First-principles data

DD-PBE0 on HSE06 geometries gives a substitutional Nb impurity at the Sn site complexed with a substitutional In impurity at the Sn site (NbSn–InSn) in rutile O2Sn (charge +1, spin 1/2, about Cs symmetry, nucleus: Sn with 6 O at 2.05 to 2.11 Å, 4.9 Å from the atom with the most spin, mean of 2 alike) (remark: the isotropic part lacks core polarization) an isotropic component of the tin-119 hyperfine tensor of 12.7 MHz and an anisotropic ¹¹⁹Sn hyperfine coupling constant b (A∥ = a + 2b) of -0.64 MHz.